Simulation summary

amorphous InGaZnO$_{4}$ (a-InGaZnO$_{4}$), O atom (bonded to 2 In, 1 Ga and 1 Zn; 3.38 Å from the defect) at an O vacancy holding one H (charge +1; as H on metal; the missing O was bonded to 1 In, 1 Ga and 2 Zn; nearest metals Zn at 2.1 Å, Ga at 2.1 Å, In at 2.1 Å, Zn at 2.3 Å and Zn at 3.3 Å)
functional: LAK on r²SCAN geometries
remark: such values missed their lab check; a learned potential made the glass
¹⁷O quadrupolar coupling constant C_Q: 3.25 MHz

amorphous multicomponent oxide with In, Ga and Zn cations in a mole ratio of 4:2:3, O atom (bonded to 2 In and 2 Zn at 1.98 to 2.22 Å), melt-quench model no. 4, without defects
functional: r²SCAN with semicore states
remark: such values missed their lab check; a learned potential made the glass
¹⁷O quadrupolar coupling constant C_Q: -2.86 MHz

amorphous In-Ga-Zn oxide (In:Ga:Zn = 2:1:1), O atom (bonded to 2 In, 1 Ga and 1 Zn; to 2 In and 1 Ga without the defect; 2.40 Å from the defect) at interstitial H (charge -1; as H on metal; nearest metals Ga at 1.8 Å, In at 2.0 Å, Zn at 2.5 Å, In at 3.1 Å and Ga at 3.2 Å)
functional: HSE06 on r²SCAN geometries
remark: such values missed their lab check; a learned potential made the glass; usually not the lowest form at this charge
¹⁷O quadrupolar coupling constant C_Q: -3.09 MHz

amorphous multicomponent oxide with In, Ga and Zn cations in a mole ratio of 1:1:2, O atom (bonded to 1 In, 1 Ga and 2 Zn; 3.37 Å from the defect) at interstitial H (charge -1; as a hydroxyl; nearest metals In at 2.5 Å, In at 2.6 Å, In at 2.8 Å, Zn at 2.8 Å and Ga at 3.0 Å)
functional: HSE06 on r²SCAN geometries
remark: such values missed their lab check; a learned potential made the glass; metals trap two of the electrons, and in HSE06 such forms are almost never as stable as charge +1; includes a lasting rearrangement of the glass
¹⁷O quadrupolar coupling constant C_Q: 3.56 MHz